Simulation summary

one W atom adsorbed on the bare (0001) surface of α-Al2O3, unreacted adsorbed state by HSE06+D3(BJ)//r2SCAN+rVV10 (remark: the same calculation in r2SCAN+rVV10 missed its lab check) → adsorption energy relative to the isolated gas-phase atom (positive = exothermic) 2.20 eV
molybdenum mononitride in Pnma, no. 62 by r2SCAN → enthalpy of formation -0.51 eV atom⁻¹; vs experimental value: MoN (phase not stated): formation enthalpy = -70 kJ/mol
SiH4 adsorbed on amorphous SiO2 with 4.1 OH per nm², coverage 0.69 per nm², intact by CCSD(T)-corrected RPA+rSE//r2SCAN+rVV10 (remark: not checked against measurements; one small patch, and a learned potential made the glass; the surface is metastable, as it has a lower form) → electronic adsorption energy ΔE_ads, exothermic negative -0.29 eV
Ir(111) with adsorbed CHCHCHC by RPBE//rev-vdW-DF2 (remark: the same calculation in rev-vdW-DF2 missed its lab check) → formation energy with CH4(g) and H2(g) as reference states 5.04 eV
polar orthorhombic (Pca21) Hf0.25Zr0.75O2 with Ca on 3.12% of the cation sites and compensating vacancies on 1.56% of the O sites, stress-free, one quasi-random Zr24Hf7CaO63 cell by PBEsol (remark: not checked against measurements) → a-axis lattice parameter 5.253 Å, b lattice parameter 5.047 Å, c-axis length 5.084 Å
Hf_Mo–H_ad defect pair in a free-standing trigonal-prismatic (2H) MoS2 monolayer by rev-vdW-DF2 → stable defect charge q (E_F = midgap) -1 e
the reaction C2H5* → CH3CH* + H* on Al/Rh-terminated RhAl(110) by harmonic transition-state theory on optB88-vdW//rev-vdW-DF2 (remark: the same calculation in rev-vdW-DF2 missed its lab check on barriers) → 200 °C forward rate constant, log10(k/s⁻¹) 6.5, 300 °C forward rate constant, log10(k/s⁻¹) 7.6, 400 °C forward rate constant, log10(k/s⁻¹) 8.3, log10 of the reverse reaction rate per site in s⁻¹ at unit coverages and 300 °C 9.0
bare Cu(111), ordered monolayer of the thiol C8H18S (R-SH → RS* + ½ H2, R = octyl), 3.64 molecules per nm², 1 per cell by optB88-vdW on rev-vdW-DF2 geometries (remark: not checked against measurements; noisy by about 0.05 eV) → work function of the unfunctionalized surface 5.08 eV
the gas-phase silylation BCl3 + SiH4 → BCl2SiH3 + HCl by ωB97X-D3(BJ) → reaction entropy change ΔS at 298 K and a pressure of 1 bar 35.5 J/(mol K), zero-point energy difference (products minus reactants) -2.8 kJ mol⁻¹
adsorbate-free In2O3(111) in the bixbyite structure, surface In atom (bonded to 5 O, and to O of the adsorbate; 1.3 Å below the adsorbate-free surface's top heavy atom; one of 2 alike) beside reacted MoO2Cl2 (split into ClMoO2 (on In and O) and Cl (on In)), adsorbed at a surface density of 0.56 × 10¹⁴ per cm² by r2SCAN+rVV10 (remark: other products may be lower) → minimum bond distance r_min(In–O) 2.10 Å, distance from In to its farthest bonded O neighbor 2.23 Å, bond length between surface In and adsorbate O 2.31 Å
molybdenum interstitial in amorphous AlN, total charge +1, E_F halfway between the band edges, sample mean over cells with the metal at each cell's lowest-energy site by HSE06 on r2SCAN geometries (remark: not checked against measurements; a learned potential made the glass) → solution energy relative to a free Mo atom -2.39 eV
molybdenum phosphide in P-6m2, no. 187, freestanding 1.12-nm-thick (10-10)-oriented thin film, 8 atomic planes, asymmetric terminations, P-terminated upper surface with an ordered array of 9.7 H adatoms per nm², 300 K, current parallel to [1-210] by r2SCAN (remark: not checked against measurements) → ballistic conductance per unit width for a Fermi level shift of -0.2 eV 7.85 G₀/nm, ballistic conductance per unit width for a Fermi level shift of -0.1 eV 7.66 G₀/nm, ballistic conductance per unit width for a Fermi level shift of +0.1 eV 7.21 G₀/nm, ballistic conductance per unit width for a Fermi level shift of +0.2 eV 7.50 G₀/nm
amorphous InGaZnO4, O atom (bonded to 1 In, 1 Ga and 1 Zn; 1.70 Å from the defect) at interstitial H (charge +1; as a hydroxyl; nearest metals Ga at 2.5 Å, Zn at 2.5 Å, Zn at 2.7 Å, Ga at 2.7 Å and Ga at 2.8 Å) by LAK on r2SCAN geometries (remark: such values missed their lab check; a learned potential made the glass; includes a lasting rearrangement of the glass) → electric quadrupole coupling constant C_Q of the O-17 nucleus 2.58 MHz
Si(100) 2×1 with both atoms of every dimer bearing one H, etch step (*Si)2(*SiH)SiH + F2(g) → (*Si)2SiHF + *SiHF (F2 breaking the Si-Si dimer bond; doped with P; P in place of a subsurface Si, two bonds from the site), surface unit cell of 1.18 nm² by r2SCAN+rVV10 → length of the new Si-F bond in the product (shorter of two) 1.60 Å, length of the new Si-F bond in the product (longer of two) 1.60 Å
cluster of 6 Rh atoms on the bare RuAl(110) surface, lowest-energy isomer identified, without surface reaction by RPBE (remark: the same calculation in r2SCAN+rVV10 missed its lab check; a larger cell may hold a lower, longer shape) → cluster binding energy per atom vs. separated adatoms on the surface (positive = bound) 0.35 eV, single-atom removal energy, referenced to an isolated adatom on the surface 0.54 eV, energy per atom relative to the bulk metal 0.31 eV, binding energy per atom relative to free atoms (positive = bound) 4.68 eV, binding energy relative to separate adsorbed clusters of 4 and 2 atoms (positive if bound) 0.86 eV, binding energy relative to separate adsorbed clusters of 3 and 3 atoms (positive if bound) 0.39 eV
interstitial atom of Se sitting inside the free-standing Janus 2H-MoSSe monolayer by rev-vdW-DF2 (remark: the same atoms are lower as another defect; not checked against measurements) → uncharged defect formation energy with solid selenium as the reservoir 5.95 eV
clean (0001) facet of Ru, reaction Hf(NMe2)4 → Hf(NMe2)3* + NMe2* (Hf(NMe2)4 = tetrakis(dimethylamido)hafnium) at a full inhibitor layer of trimethoxy(propyl)silane (bound by Si(nPr)(OMe)3 → SiC6H15O3* + ½ H2; 1.9 per nm²), 1.57 nm² surface unit cell by rev-vdW-DF2//r2SCAN+rVV10 (remark: not checked against measurements; from a constrained structure, not a true saddle) → apparent barrier (transition state vs. separated reactants) 2.22 eV, barrier height measured from the adsorbed state 2.86 eV, transition-state destabilization by the inhibitor (positive if raised), inhibited minus uninhibited surface at their respective best sites 4.78 eV
NiCl2 bulk in R-3m, etch reaction NiCl2(s) + 2 CNCH3(g) → NiCl2(CNCH3)2(g) by HSE06-D3(BJ)//r2SCAN+rVV10 (remark: only r2SCAN+rVV10 has a lab check's verdict; another spin state is close in energy) → ΔE_overall per atom removed 0.17 eV
monoclinic P21/c HfO2 with 3.12% cation-site Sr doping and 1.56% of O sites vacant for charge compensation, in-plane lattice fixed to the polar phase's (111) plane at 0% biaxial strain, most stable orientation of this phase, one Hf31SrO63 special quasirandom structure by r2SCAN (remark: not checked against measurements; the monoclinic phase is strongly distorted) → minimum pseudocubic lattice parameter 5.071 Å, intermediate pseudo-cubic cell parameter 5.174 Å, longest cell edge in the pseudocubic setting 5.424 Å
amorphous ternary oxide containing gallium and zinc in a mole ratio of 1 to 2, O atom (bonded to 1 Ga and 2 Zn at 1.82 to 1.94 Å), pristine, quenched model 1 by r2SCAN with semicore states (remark: such values missed their lab check; a learned potential made the glass; the sign means little, as η is near 1) → electric quadrupole coupling constant C_Q of the O-17 nucleus -4.92 MHz
the reaction Ni(EtCp)* → Ni(cyclo[C(CHCH3)CHCHCHCH])* + H* on Si-terminated NiSi2(111) by harmonic transition-state theory on RPBE//rev-vdW-DF2 (remark: a bond is so stretched that an adsorbate may be little more than its pieces) → log10 of the reverse reaction rate per site in s⁻¹ at unit coverages and 300 °C 6.4
chlorine-covered silicon (001) 2×1 surface, reaction GeH2(g) + Cl* → GeH2Cl* (insertion in a surface bond) at a surface Ge atom next to Ge, surface cell area 2.36 nm² by transition-state theory on ωB97M-V//r2SCAN+rVV10 (remark: not checked against measurements; a barrierless path may exist) → common logarithm of the barrier-crossing frequency per free site, in s⁻¹, from the gas at 1 Torr and 400 °C 3.3, common logarithm of the barrier-crossing frequency per free site, in s⁻¹, from the gas at 1 Torr and 600 °C 2.9, common logarithm of the barrier-crossing frequency per free site, in s⁻¹, from the gas at 1 Torr and 800 °C 2.7, common logarithm of the barrier-crossing frequency per free site, in s⁻¹, from the gas at 1 Torr and 1000 °C 2.6, log10[k(400 °C)/s⁻¹], starting from the adsorbed state 11.5, log10[k(600 °C)/s⁻¹], starting from the adsorbed state 11.7
an isolated pair of neutral Tc and Pb atoms, lowest electronic state found, relative to the separate atoms by scalar-relativistic r2SCAN (remark: not checked against measurements; r2SCAN's free Tc atom has a configuration that isn't the lowest in CCSD(T); lacks spin-orbit coupling, which matters here) → interaction energy ΔE_int at 1.1 Å 192.0 eV, interaction energy ΔE_int at 1.2 Å 126.9 eV, interaction energy ΔE_int at 1.3 Å 84.38 eV, interaction energy ΔE_int at 1.4 Å 56.20 eV, interaction energy ΔE_int at 1.5 Å 37.44 eV, interaction energy ΔE_int at 1.6 Å 24.25 eV
beta-silicon nitride, aluminum–carbon defect pair (Al_{Si}–C_{N}), charge +1, spin 1/2, on the N site with 3 Si at a mean 1.73 Å, about C1 symmetry, nucleus: Al with 3 N at 1.78 to 1.79 Å and 1 C at 2.26 Å, part of the defect, 2.26 Å from the atom with the most spin by r2SCAN on HSE06 geometries (remark: the isotropic part lacks core polarization) → a_iso(²⁷Al) 11.3 MHz, b(²⁷Al) = (A_∥ − A_iso)/2 9.10 MHz
peroxide defect formed by hole self-trapping (charge state +2) in a-Ga2O3, on atoms within a few Å of an O site at the top of the valence band, originally bonded to Ga at 1.84 Å, Ga at 1.90 Å, Fermi level at the conduction band minimum, against the perfect film by DD-PBE0 (remark: a learned potential made the glass; not checked against measurements, and a related check on crystals missed; one site in one model; includes a lasting rearrangement of the glass) → formation energy of the defect in the +2 charge state 5.86 eV
amorphous In-Ga-Zn oxide (In:Ga:Zn = 3:1:2), Zn atom (neighbours O at 1.84, 1.93 and 1.96 Å; nearest metal In at 2.84 Å; 2.28 Å from the defect) at an O vacancy (charge +2; the missing O was bonded to 1 In, 1 Ga and 2 Zn; nearest metals Zn at 2.3 Å, In at 2.7 Å, Zn at 2.7 Å, Ga at 2.9 Å and Ga at 3.3 Å) by r2SCAN ΔSCF (remark: not checked against measurements; a learned potential made the glass; without the cell's charged background, about 0.2 eV higher per unit of positive charge) → ΔE_B(Zn 2p) with respect to the pristine-film Zn average 0.61 eV
La2MgCu2 in P4/mbm, no. 127, r²SCAN geometry by PBEsol + Boltzmann transport with a constant mean free path (remark: the same calculation in r2SCAN missed its lab check) → single-band carrier concentration at 295 K from the absolute value of the mean R_H 3.54 ×10²² cm⁻³, Hall mobility per nm of mean free path at 295 K 1.12 cm² V⁻¹ s⁻¹
adsorbed AlH2(CH3) on Al-terminated Al3Ti(110) by RPBE//rev-vdW-DF2 (remark: the same calculation in rev-vdW-DF2 missed its lab check on binding energies) → harmonic ΔG_ads at 200 °C, 10 Pa -0.15 eV, harmonic ΔG_ads at 300 °C, 10 Pa 0.11 eV, harmonic ΔG_ads at 400 °C, 10 Pa 0.38 eV
2H-aluminum nitride, arsenic at the nitrogen position, electrically neutral, 1x10^20 defects/cc by HSE06 (partly with r2SCAN force constants) + T-matrix and Boltzmann transport (remark: the same calculation in r2SCAN missed its lab check) → phonon thermal conductivity normal to the c-axis at 300 K 133 W/m·K, lattice thermal conductivity along the c axis at 300 K 133 W/m·K
gaseous TaCl4(SMe)⁺, doublet, cation of: tetrachloro(methanethiolato)tantalum by ωB97X-D3(BJ) → net Hirshfeld charge on the Ta atom 0.64 e, minimum Hirshfeld atomic charge q(Cl) 0.00 e, max. Hirshfeld charge on one Cl atom 0.01 e, Hirshfeld charge on the methanethiolato ligand 0.36 e, Hirshfeld spin density on Ta 0.01, minimum Hirshfeld spin population on any Cl atom 0.01
bare TiN(100), reaction Ru(dmbd)(CO)3 → Ru(dmbd)(CO)2* + CO* (Ru(dmbd)(CO)3 = tricarbonyl(2,3-dimethylbutadiene)ruthenium) at a full inhibitor layer of butanethiol (bound by BuSH → C4H9S* + ½ H2; 5.6 per nm²), 1.78 nm² cell, gas at 10 Pa by transition-state theory on optB88-vdW//r2SCAN+rVV10 (remark: not checked against measurements; from a constrained structure, not a true saddle; its electronic state is in doubt; the inhibitors move aside, over an unknown barrier; the reference layer relaxed to a lower form; with estimated vibrations) → log10 of the rate constant from the adsorbed state in s⁻¹ at 250 °C -47.7
Al-terminated θ-CuAl2(001) with one Cu atom 1.0 Å below the surface replaced by P, P does not stay on-site when relaxed by r2SCAN+rVV10 on rescaled rev-vdW-DF2 geometries (remark: the same calculation in rev-vdW-DF2 missed its lab check on pure metals) → P-on-Cu defect formation energy E_f (chemical potentials: gas-phase PH3 − 3/2 H2 for P, elemental solid for Cu) -0.46 eV, ΔE_seg (this site minus the equivalent site at 3.5 Å depth) -1.62 eV